Computed values

r2SCAN gives Mg4SnSiO8 (#216) a unit-cell parameter a of 8.345 Å, a mass per unit volume of 4.252 g cm⁻³ and an average nearest-neighbor distance ⟨dNN⟩ of 1.867 Å.